When the (111) surface of TiRh2Cu in P4/mmm is calculated with r2SCAN meta-GGA, the work function is 4.8 eV. We ran r2SCAN meta-GGA on the (11$\bar{2}$0) CaPd$_{4}$Ga$_{6}$ surface in P$\bar{6}$m2 and found that its work function is 4.2 eV. When double perovskite Sr$_{2}$GdRuO$_{6}$ is calculated with r2SCAN meta-GGA, the density is 6.30 g/cm³, the energy above competing phases is -15 meV/atom and the cohesive energy is 5.78 eV/atom. We ran r2SCAN meta-GGA on the (114) VIr$_{2}$ surface in I4$_{1}$/amd and found that its work function is 4.9 eV. We ran r2SCAN meta-GGA on the (311) HfRuBi surface in F$\bar{4}$3m and found that its surface energy is 1.1 J/m². We ran r2SCAN meta-GGA on BaSr$_{2}$In$_{6}$O$_{12}$ in P$\bar{6}$ and found that its density is 6.91 g/cm³, its energy above competing phases is 18 meV/atom and its cohesive energy is 4.78 eV/atom. We ran r2SCAN meta-GGA on V$_{3}$W$_{6}$Mo$_{2}$ in C2/m and found that its energy of formation is -0.1 eV per atom. We ran r2SCAN meta-GGA on NaAu$_{2}$Zn$_{3}$ in P6/mmm and found that its net moment is 0.0 μB per atom. When the $\mathrm{P_{S}}$ defect in CaZnOS in P6$_{3}$mc is calculated with r2SCAN, against HSE06's band edges, the defect's acceptor level, above the valence-band top is 1.37 eV, the defect's deepest level, from the nearer band edge is 1.37 eV, the peak of the defect's emission is 1.99 eV and the defect's classical barrier to capture is 1.44 eV. We ran r2SCAN meta-GGA on LaSbS$_{3}$ in P2$_{1}$2$_{1}$2$_{1}$ and found that its shear modulus is 20 GPa and its Young's modulus is 51 GPa. We ran HSE06 with spin-orbit coupling on LuBiO$_{2}$ in R$\bar{3}$m and found that its calculated band gap is 0.0 eV. When Cs$_{2}$AuBr$_{5}$ in P4/mmm is calculated with r2SCAN+rVV10, the bulk modulus is 15 GPa. When the (10$\bar{1}$2) ScCuPb surface in P6$_{3}$mc is calculated with r2SCAN meta-GGA, the surface energy is 1.2 J/m². We ran HSE06 hybrid DFT on SrCu$_{2}$GeS$_{4}$ in I$\bar{4}$2m and found that its calculated least direct gap is 2.10 eV, its density is 4.17 g/cm³ and its energy above competing phases is 36 meV/atom. When SrCu2GeS4 (trigonal) is measured, the density is 4.12 g/cm³ (calculated from X-ray cell). When the (12$\bar{3}$0) Nb$_{7}$Ru$_{6}$B$_{8}$ surface in P6/m is calculated with r2SCAN meta-GGA, the work function is 5.1 eV. We ran r2SCAN meta-GGA on the (001) Ni$_{12}$CuGe$_{3}$ surface in P4/mmm and found that its surface energy is 2.1 J/m².